We ran PET-OMAD-S (machine-learned potential) on ordered Cd0.75Hg0.25S0.5Se0.5 (space group Pmm2, no. 25) and found that its shear modulus (Hill average) is 14.68 GPa, its Young's modulus (Hill average) is 40.43 GPa, its Poisson's ratio (Hill average) is 0.377, its longitudinal speed of sound in a polycrystal is 3.535 km/s, its transverse speed of sound in a polycrystal is 1.571 km/s and its elastic Debye temperature is 177.0 K.
We ran DFT-LDA on PtAl (space group P4/nmm, no. 129) and found that its density of states within about 0.2 eV of the Fermi level is 0.268 states/eV per atom, its mean Fermi velocity is 10.17 10⁵ m/s, its Drude plasma energy (mean over directions) is 7.377 eV, its Drude plasma energy (in the basal plane) is 7.441 eV, its Drude plasma energy (along c) is 7.248 eV and its resistivity times mean free path, ρλ (mean over directions) is 9.815 10⁻¹⁶ Ω m².
We ran HSE06 hybrid DFT on ordered In0.2Ga0.8P0.4As0.6 (space group R3m, no. 160) (at p = 1 GPa) and found that its lattice constant a is 4.000 Å, its lattice constant c is 49.07 Å, its density is 4.986 g/cm³, its mean distance to the nearest neighbour is 2.413 Å, its shortest distance from P to its first shell of neighbours is 2.350 Å and its longest distance from P to its first shell of neighbours is 2.493 Å.
When BaScLiSSe2 (space group Cmcm) (+2% biaxial strain in the (100) plane) is calculated with r2SCAN meta-GGA, the energy relative to the unstrained cell is 6.161 meV/atom and the mean in-plane stress, positive in tension is 2.040 GPa.